Computed values

Formula	Symmetry	Case	Method	Remark	σ$_p$(T = 300 K) for direct multiphonon capture of a hole at a defect of charge -3 [cm²]
monoclinic HfO2	P21/c	Na on Hf's site, net spin 1 μB at charge -2 and 0 μB at charge -3	r²SCAN + one-dimensional multiphonon theory with HSE06 coupling	one charge is never the lowest (negative U); the host also self-traps holes; from an extrapolated curve; other routes probably dominate; such values missed their lab check badly, and real capture can be far faster	1.6e-15